* W<sub>3</sub>GeSi<sub>5</sub> [Imm2]: DFT-PBE lattice constant a 3.249 Å, unit-cell parameter b 9.758 Å, lattice constant c 7.931 Å, ρ 10.10 g/cc, average nearest-neighbor distance ⟨d<sub>NN</sub>⟩ 2.604 Å
* hafnium diselenide, nanosheet, ε<sub>biax</sub> = +0.8% in plane: SevenNet-0+D3(BJ) (machine-learned potential) strain energy per atom 1.077 meV atom⁻¹, mean in-plane stress (σ<sub>xx</sub> + σ<sub>yy</sub>)/2 (negative in compression) 0.531 N/m
* TiHfSr<sub>2</sub>O<sub>6</sub> [Pmm2], under biaxial strain of +2.4% in the (001) plane: SevenNet-0 (machine-learned potential) strain energy per atom 14.80 meV atom⁻¹, direction-averaged in-plane stress σ<sub>ip</sub> (positive for tension) 7.215 GPa
* GaInS<sub>2</sub> [R3m]: PBE+D3(BJ) formation enthalpy -0.62 eV atom⁻¹
* rutile SnO2 [P42/mnm], at 12 GPa: MACE-MPA-0+D3(BJ) (machine-learned potential) (remark: without LO-TO splitting) ω<sub>max</sub>(Γ) 801 1/cm; vs experimental value: SnO2 (rutile, P42/mnm) at ambient pressure: highest zone-centre phonon = 782 cm⁻¹ (single crystal, B2g, Raman active)
* Mn2IrCoGe2 [P-6m2], +2% biaxial strain in the (0001) plane: MACE-MPA-0 (machine-learned potential) strain energy per atom 13.26 meV atom⁻¹, direction-averaged in-plane stress σ<sub>ip</sub> (positive for tension) 7.503 GPa
* AlGa<sub>3</sub> [I4/mmm], at a pressure of 16 GPa: PET-OMat-S (machine-learned potential) lowest q = 0 optical phonon frequency ν<sub>opt</sub> (minus sign if imaginary) 107.2 1/cm
* CuSbTe<sub>2</sub>O<sub>8</sub> [Pm]: DFT-PBEsol ρ 4.860 g/cc, average nearest-neighbor distance ⟨d<sub>NN</sub>⟩ 1.902 Å, lattice constant a 4.101 Å, unit-cell parameter b 7.057 Å, lattice constant c 6.815 Å
* AlGaBN<sub>3</sub> [Cm]: DFT (LDA) (remark: doubtful) orientationally averaged effective hole mass (harmonic average) 0.897 mₑ
* Sn2Si3Ge5 [I-4m2], +2.4% biaxial strain in the (001) plane: vdW-DF (remark: doubtful) strain energy per atom 8.881 meV atom⁻¹
* hexagonal tungsten carbide: DFT-r2SCAN stiffness matrix element C33 993.3 GPa, stiffness matrix element C44 315.8 GPa, polycrystalline Poisson's ratio ν (Hill average) 0.205, longitudinal wave velocity of the polycrystalline aggregate 7.156 km/s, shear sound speed (polycrystalline) 4.361 km/s, Debye temperature from elastic constants 656.6 K; vs experimental value: C33 = 972 GPa (single crystal), C44 = 328 GPa (single crystal), Poisson's ratio = 0.21 (ceramic, typical value), longitudinal speed of sound = 6900 m/s, or 6.9 km/s, transverse speed of sound = 4.18 km/s (ultrasonic), Debye temperature = 453 K
* Bi<sub>2</sub>As<sub>2</sub>SeS<sub>3</sub>Te<sub>2</sub>, nanosheet: DFT-PBEsol computed energy band gap 0.83 eV
* Pt<sub>2</sub>WO<sub>6</sub>, nanosheet: DFT-PBEsol density of states N(E) averaged over approximately E<sub>F</sub> ± 0.2 eV 0.835 states/eV per atom
* FePt2Ni [P4/mmm]: DFT-PBEsol volume per atom 13.2 Å³ per atom
* CdInGaSe4 [I-4], -1.5% biaxial strain in the (110) plane: DFT-PBE orientationally averaged effective hole mass (harmonic average) 0.276 mₑ, strain energy per atom 2.842 meV atom⁻¹, direction-averaged in-plane stress σ<sub>ip</sub> (positive for tension) -0.997 GPa
* tantalum mononitride [P6<sub>3</sub>mc]: DFT-r2SCAN bulk modulus K 263 GPa; vs experimental value: TaN (phase not stated): bulk modulus = 288 GPa